Q: What does PBE give for Mg4AlNbO8 (I-4, No. 82) (+3.38% shear, axes [001] and [100]) (remark: doubtful)?
A: The hole mass (harmonic mean over directions) is 2.961 m_e.